Calculated properties

r2SCAN gives ordered Hf0.5Ti0.5CoB3 (C2/m, No. 12) a minimum first-shell distance around Co of 1.976 Å and a maximum first-shell Co–neighbour separation r_max of 2.273 Å. PBEsol predicts that Fe2Co2Cu5Au3 (Cm, No. 8) has a minimum first-shell distance around Co of 2.335 Å and a maximum first-shell Co–neighbour separation r_max of 2.871 Å.